* transition state of the gas-phase addition Mo((CH3)3CN)2Cl2 + SiH4 → Mo((CH3)3CNH)((CH3)3CN)(SiH3)Cl2, on the singlet surface: ωB97X-D3(BJ) r(H–Si) for the bond being broken 1.92 angstrom, Mayer bond order of the scissile hydrogen–silicon bond 0.30, forming Mo–Si bond length 2.61 angstrom, Mayer bond order (MBO) of the Mo–Si bond being formed 0.73, forming H–N bond length 1.40 angstrom, Mayer bond order (MBO) of the H–N bond being formed 0.34